CaZn₂P₂ in P3̄m1
functional: r²SCAN+rVV10
shear modulus: 51 GPa
Young's modulus: 126 GPa